Computed values

| crystal | space group | system | method | remark | result |
|---|---|---|---|---|---|
| chalcopyrite CdSiAs2 | No. 122 | Sc substitutional on Cd, substituted fraction x = 1/8 | PBEsol | doubtful: the moment doesn't fit the electron count, so bands are partly filled on this k-mesh | total spin magnetic moment of the cell 0.703 μB; largest on-site spin moment 0.242 μB |
| YScIn2N4 | I-4m2 | (100) surface, 7.1 Å film | HSE06 | - | calculated bandgap 1.6 eV |
| WRh2 | No. 141 | - | r²SCAN+SOC | - | atomic volume 14 Å3/atom |
| D019 Ti3In | P63/mmc | (10-10) surface, 5.1 Å film | r²SCAN | - | electron work function 4.0 eV |
| Al4Si | No. 87 | - | LDA | doubtful: it includes the strain energy of another functional's geometry | formation enthalpy 0.1 eV atom⁻¹ |
| Hf3Mn2Pd | P4/mmm | - | MS-B86bl | doubtful: it includes the strain energy of another functional's geometry | formation enthalpy -0.4 eV atom⁻¹ |
| Ag5ZnIn | P4/mmm | neutral Ag vacancy (11-fold site), 28-atom cell | r²SCAN | - | mean radial shift ⟨Δr⟩ of the defect's first neighbours (negative if inward) -0.037 Å; max. displacement of host atoms 0.192 Å |
| Ca2IrPdZn | No. 44 | (100)-oriented surface, t_film = 6.2 Å | HSE06 | doubtful | electron work function 3.4 eV |
| FrKI2 | No. 166 | (10-10)-oriented surface, t_film = 12.0 Å | PBEsol | - | calculated bandgap 2.4 eV |
| Rb2PtAs2 | Cmcm | (100) surface, 13.2 Å film | HISS | - | calculated smallest direct gap 1.039 eV |
| Al5As3Sb2 | No. 8 | (010)-oriented surface, t_film = 6.2 Å | MS0 | doubtful: it includes the strain energy of another functional's geometry | surface energy γ 0.8 J m-2 |
| Ga6AlAs7 | R3 | neutral Ga vacancy (site 2 of 2), 42-atom cell | r²SCAN | doubtful | calculated largest energy gap near the Fermi level 1.071 eV |
| Hf5ZrO2 | No. 5 | - | r²SCAN | - | ρ 12.29 g/cm3; mean nearest-neighbour distance 2.236 Å; a-axis lattice constant 9.679 Å; b lattice parameter 5.560 Å; c 6.024 Å; β angle of the conventional unit cell 122.1 deg |
| Ba3Sr3Ca | No. 176 | (0001)-oriented surface, t_film = 10.3 Å | PET-OMat-S (machine-learned potential) | - | surface energy γ 0.2 J m-2 |
| Ge2STe | No. 11 | (110)-oriented surface, t_film = 16.4 Å | PET-OMAD-S (machine-learned potential) | - | surface energy γ 0.3 J m-2 |
| MgAg2Zn | Fm-3m | (110) surface, 6.8 Å film | PBEsol | - | calculated bandgap 0.0 eV |